DFT results

| compound | space group | case | method | remark | result |
|---|---|---|---|---|---|
| RhNi2Al3 | P4/mmm | - | HSE06 | - | density of states N(E) averaged over approximately EF ± 0.2 eV 0.278 states/eV per atom |
| Ba5Zn3Cd3 | P-6m2 | - | PET-OMat-S (machine-learned potential) | - | incompressibility 19 GPa |
| HgGa2Se2 | - | (010) slab, ~9 Å thick ({11-20} of the parent hexagonal lattice) | sX-LDA | - | EA 4.25 eV |
| Mg5Zn | P4/mmm | (110) surface, 11.2 Å film | rev-vdW-DF2 | - | workfunction 4.00 eV |
| CaLaAuZn | F-43m | (110) surface, 7.7 Å film | GGA-PBEsol | - | density of states N(E) averaged over approximately EF ± 0.2 eV 0.953 states/eV per atom |
| Ni8Sb | I4/mmm | (001) surface, 5.4 Å film | MVS | - | workfunction 4.77 eV |
| InVO4-I | - | Hg at the In position (site 1 of 2), 1 in every 4 substituted | LDA | doubtful: it includes the strain energy of another functional's geometry | substitutional energy 4.76 eV |
| Cu2HgSnSe2Te2 | Fmm2, no. 42 | neutral antisite Se on the Te sublattice, 32 atoms/cell | r2SCAN+D3(BJ)-ATM | - | density of states N(E) averaged over approximately EF ± 0.4 eV 0.141 states/eV per atom |
| SnPb3O8 | Pm, no. 6 | - | sX-LDA | - | calculated electronic band gap 0.58 eV |
| Ge6S3Se2Te | Cm, no. 8 | Sb at the Se position (site 2 of 2), 1 in every 6 substituted | AM05 | - | calculated energy separation between the highest filled and lowest empty states 0.000 eV |
| Sc2PtPd(110) slab | Fm-3m, no. 225 | 9.2 Å thick | MS-PBEl | doubtful | density of states N(E) averaged over approximately EF ± 0.2 eV 0.569 states/eV per atom |
| Fe4Co | Fmmm, no. 69 | - | r2SCAN+rVV10 | - | formation energy from the elements -0.07 eV atom⁻¹ |
| TiGeSe6 | P-1, no. 2 | Y at the Ti position, 1 in every 4 substituted | LDA | doubtful | total spin moment per cell 0.000 Bohr magnetons; largest single-site spin moment (m_max) 0.000 Bohr magnetons |
| Ta2RuCN2 | Pm, no. 6 | - | r²SCAN | - | length of lattice vector a 5.042 angstrom; unit-cell edge length b 2.925 angstrom; unit cell dimension c 5.269 angstrom; volumetric mass density 12.08 g/cm^3; average nearest-neighbor distance 2.025 angstrom; average distance between Ru and its 6 nearest neighbours 2.222 angstrom |
| Sm2O2S(10-11) slab | P-3m1, no. 164 | 8.9 Å thick | GGA-PBEsol | - | density of states N(E) averaged over approximately EF ± 0.2 eV 3.051 states/eV per atom; spin polarisation in the vicinity of the Fermi level 100 %; largest single-site spin moment (m_max) 4.989 Bohr magnetons |
| In6PSb5(110) slab | C2/m, no. 12 | 7.9 Å thick | GGA-PBEsol | - | calculated minimum direct energy gap 0.408 eV |